First-principles data

1. B1 zirconium nitride: revPBE electronic density of states near the Fermi level (within about 0.2 eV) 0.341 states/eV per atom, average v_F 10.00 10⁵ m/s
2. ReMoS6 in P4/mmm, at 4 GPa: vdW-DF-C09 (remark: doubtful) electronic density of states near the Fermi level (within about 0.2 eV) 0.801 states/eV per atom
3. AgGe2Lu2 in P4/mbm, on the lattice of AgY2Ge2: PBE electronic density of states near the Fermi level (within about 0.2 eV) 0.452 states/eV per atom
4. ScBN2 in Pmm2, on the lattice of GaBN2: rev-vdW-DF2 electronic density of states near the Fermi level (within about 0.2 eV) 0.170 states/eV per atom
5. Mg2PtGa in F-43m: LDA electronic density of states near the Fermi level (within about 0.2 eV) 0.253 states/eV per atom, average v_F 10.38 10⁵ m/s
6. BaHfO6Ti2 in R3: PBE (remark: doubtful) electronic density of states near the Fermi level (within about 0.2 eV) 0.485 states/eV per atom, spin polarisation in the vicinity of the Fermi level 99.92 %, maximum site-projected spin moment 0.932 Bohr magnetons
7. CeORbSe in Pmm2, +1.2% biaxial strain in the (001) plane: PBEsol electronic density of states near the Fermi level (within about 0.2 eV) 1.528 states/eV per atom, average v_F 0.421 10⁵ m/s, spin polarisation in the vicinity of the Fermi level 97.75 %, maximum site-projected spin moment 0.758 Bohr magnetons, E_strained − E_unstrained 1.394 meV atom⁻¹, average in-plane stress (tensile positive) 0.567 GPa
8. Fe2Ni2PdPt in P2/m, +0.75% shear strain between [001] and [010]: PBE electronic density of states near the Fermi level (within about 0.2 eV) 0.865 states/eV per atom, spin polarisation in the vicinity of the Fermi level -57.91 %, maximum site-projected spin moment 2.901 Bohr magnetons, E_strained − E_unstrained 0.141 meV atom⁻¹, shear stress σ_s 0.466 GPa
9. NbSiC2 in P63mc: r2SCAN+rVV10+SOC electronic density of states near the Fermi level (within about 0.2 eV) 0.382 states/eV per atom
10. La3Mn3Al2C2 in P-4m2, at 12 GPa: PBEsol electronic density of states near the Fermi level (within about 0.2 eV) 0.780 states/eV per atom, spin polarisation in the vicinity of the Fermi level 0.82 %, maximum site-projected spin moment 2.377 Bohr magnetons
11. CrS2Se2Ta in P3m1: LDA electronic density of states near the Fermi level (within about 0.2 eV) 0.509 states/eV per atom
12. Ag3Hg in Pm-3m: LDA electronic density of states near the Fermi level (within about 0.2 eV) 0.256 states/eV per atom, average v_F 12.55 10⁵ m/s
13. B2CoV in I-4m2: PBE electronic density of states near the Fermi level (within about 0.2 eV) 0.495 states/eV per atom
14. CrMnTe2 in Pmma, started as Pmc21: LDA electronic density of states near the Fermi level (within about 0.2 eV) 0.824 states/eV per atom, spin polarisation in the vicinity of the Fermi level -14.76 %, maximum site-projected spin moment 3.501 Bohr magnetons, relative energy E_rel (reference: Pmma structure) 0.000 meV atom⁻¹
15. GeNi4Si3 in R3, -3% biaxial strain in the (0001) plane: AM05 electronic density of states near the Fermi level (within about 0.2 eV) 0.447 states/eV per atom
16. ZrWTi2N4 in P-3m1: revTPSS electronic density of states near the Fermi level (within about 0.2 eV) 0.538 states/eV per atom